compound; system; method; remark; result
fluorinated α-Al2O3(0001), with 15.3 F per nm²; ligand transfer F* + SiBr4 → Br* + SiFBr3, which hands Br to a top Al atom (originally bonded to 3 O and 3 F), 1.37 nm² cell; transition-state theory on HSE06-D3(BJ)//r2SCAN+rVV10; "r2SCAN+rVV10 missed its lab check on barriers; a higher saddle may lie on the way; a surface atom is also pulled from its site"; "log10 of the gas-surface reaction rate per open site in s⁻¹ at 1 Torr and 150 °C, gas phase as the initial state -32.0; log10 of the gas-surface reaction rate per open site in s⁻¹ at 1 Torr and 250 °C, gas phase as the initial state -25.6; log10 of the gas-surface reaction rate per open site in s⁻¹ at 1 Torr and 350 °C, gas phase as the initial state -21.3; log10 of the rate constant (s⁻¹) from the adsorbed state at 150 °C -25.9; log10 of the rate constant (s⁻¹) from the adsorbed state at 250 °C -18.5; log10 of the rate constant (s⁻¹) from the adsorbed state at 350 °C -13.5"
F-terminated Si0.5Ge0.5(100)-(2×1) surface with one F per dimer atom; "etch step F2(g) → F (on a further Ge) + F (on a further Si), with the surface's Ge-Si parted (the first reaction of F2 near the Si-Ge back bond of (*Ge)SiF3; once the site has reacted with 2 F2), near the site: one Ge atom starts bonded to Si at 2.36, Ge at 2.43, Ge at 2.44, Ge at 2.45 Å, 1.22 nm² cell"; transition-state theory on HSE06-D3(BJ)//r2SCAN+rVV10 with a ωB97M-V cluster correction; "r2SCAN+rVV10 missed its lab check on barriers; another bond may react more easily; one random arrangement of the alloy; the saddle may be that of another motion"; "log10 of the gas-surface reaction rate per open site in s⁻¹ at 1 Torr and 25 °C, gas phase as the initial state 2.5; log10 of the gas-surface reaction rate per open site in s⁻¹ at 1 Torr and 250 °C, gas phase as the initial state 2.9; log10 of the gas-surface reaction rate per open site in s⁻¹ at 1 Torr and 600 °C, gas phase as the initial state 3.2"
OH-terminated α-cristobalite SiO2(101) with 4.9 OH nm⁻² as single silanols; "reaction O-ZnCl* + H2O → O-Zn(OH)* + HCl (co-reactant's ligand exchange; following O-H* + ZnCl2 → O-ZnCl* + HCl; the grafted Zn is bonded to one O and one OH of the surface), 1.63 nm² cell"; transition-state theory on HSE06-D3(BJ)//r2SCAN+rVV10; "r2SCAN+rVV10 missed its lab check on barriers; the products lie above the transition state"; "common logarithm of the reaction rate in s⁻¹ per open site under 1 Torr of reactant gas at 200 °C -2.9; common logarithm of the reaction rate in s⁻¹ per open site under 1 Torr of reactant gas at 300 °C -2.1; common logarithm of the reaction rate in s⁻¹ per open site under 1 Torr of reactant gas at 400 °C -1.5; log10 of the rate constant (s⁻¹) for reaction from the adsorbed state at 100 °C -5.9; log10 of the rate constant (s⁻¹) for reaction from the adsorbed state at 200 °C -2.1; log10 of the rate constant (s⁻¹) for reaction from the adsorbed state at 300 °C 0.3"
ScF3(100) at its sixfold site; ligand transfer F* + TiCl4 → Cl* + TiFCl3, which hands Cl to a top Sc atom (originally bonded to 6 F), 1.62 nm² cell; transition-state theory on rev-vdW-DF2//r2SCAN+rVV10; "r2SCAN+rVV10 missed its lab check on barriers; a higher saddle may lie on the way; a lower path may exist; the products lie above the transition state"; "log10 of the gas-surface reaction rate per open site in s⁻¹ at 1 Torr and 350 °C, gas phase as the initial state 4.3; log10 of the rate constant (s⁻¹) from the adsorbed state at 150 °C 5.8; log10 of the rate constant (s⁻¹) from the adsorbed state at 250 °C 7.2; log10 of the rate constant (s⁻¹) from the adsorbed state at 350 °C 8.2"
hydrogen-covered germanium (001) 2×1 surface; "reaction SnH4(g) + H* → SnH3* + H2(g) (exchange with a surface group; the two bonds swap partners) at a surface Sn atom next to Ge, 2.56 nm² cell"; transition-state theory on rev-vdW-DF2//r2SCAN+rVV10; not checked against measurements; "common logarithm of the barrier-crossing frequency per free site, in s⁻¹, from the gas at 1 Torr and 300 °C -5.0; common logarithm of the barrier-crossing frequency per free site, in s⁻¹, from the gas at 1 Torr and 400 °C -3.8; common logarithm of the barrier-crossing frequency per free site, in s⁻¹, from the gas at 1 Torr and 500 °C -2.9; log10 of the rate constant in s⁻¹ from the adsorbed state at 300 °C 3.2; log10 of the rate constant in s⁻¹ from the adsorbed state at 400 °C 4.5"
2×1-reconstructed Si(001) with all other surface sites terminated by H; reaction GeH3SiH3(g) → GeH2SiH3* + H* (dissociative adsorption) at the two atoms of one dimer (bare Si and bare Si), 2.36 nm² cell; transition-state theory on rev-vdW-DF2//r2SCAN+rVV10; r2SCAN+rVV10 missed its lab check on barriers; "common logarithm of the reaction rate in s⁻¹ per open site under 1 Torr of reactant gas at 400 °C 3.0; common logarithm of the reaction rate in s⁻¹ per open site under 1 Torr of reactant gas at 600 °C 2.7; common logarithm of the reaction rate in s⁻¹ per open site under 1 Torr of reactant gas at 800 °C 2.5; common logarithm of the reaction rate in s⁻¹ per open site under 1 Torr of reactant gas at 1000 °C 2.5; log10 of the rate constant (s⁻¹) for reaction from the adsorbed state at 400 °C 10.7; log10 of the rate constant (s⁻¹) for reaction from the adsorbed state at 600 °C 11.1"
(0001) surface of β-Si3N4 covered by 6.0 NH2 and 6.0 NH per nm²; reaction CoCp(CO)2 → Co(C5H5)(CO)* + CO (neutral ligand's displacement), 1.50 nm² cell; transition-state theory on r2SCAN+rVV10; "not checked against measurements; a spin crossing wasn't calculated; its electronic state is in doubt"; "common logarithm of the barrier-crossing frequency per free site, in s⁻¹, from the gas at 1 Torr and 100 °C -11.9; common logarithm of the barrier-crossing frequency per free site, in s⁻¹, from the gas at 1 Torr and 200 °C -9.3; common logarithm of the barrier-crossing frequency per free site, in s⁻¹, from the gas at 1 Torr and 300 °C -7.6; common logarithm of the barrier-crossing frequency per free site, in s⁻¹, from the gas at 1 Torr and 400 °C -6.3; log10 of the rate constant in s⁻¹ from the adsorbed state at 100 °C -6.4; log10 of the rate constant in s⁻¹ from the adsorbed state at 200 °C -2.4"
(2×1)-reconstructed Ge(100) surface with one SH/H pair on every dimer and all SH on the same side of the row; etch step (*Ge)2(*GeH)Ge(SH) + HBr(g) → (*Ge)2(*GeH)GeBr + H2S(g) (HBr replacing SH), at the Ge that starts bonded to S at 2.27, Ge at 2.45, Ge at 2.46 and Ge at 2.51 Å, whose 2.27 Å bond breaks, 1.28 nm² cell; transition-state theory on rev-vdW-DF2//r2SCAN+rVV10; r2SCAN+rVV10 missed its lab check on barriers; "log10 of the elementary-step rate per free surface site in s⁻¹ from the gas at p = 1 Torr and T = 25 °C -1.0; log10 of the elementary-step rate per free surface site in s⁻¹ from the gas at p = 1 Torr and T = 250 °C 0.3; log10 of the elementary-step rate per free surface site in s⁻¹ from the gas at p = 1 Torr and T = 600 °C 1.1; log10 of the rate constant in s⁻¹ for reaction from the adsorbed state at 25 °C 3.0; log10 of the rate constant in s⁻¹ for reaction from the adsorbed state at 250 °C 7.0; log10 of the rate constant in s⁻¹ for reaction from the adsorbed state at 600 °C 9.1"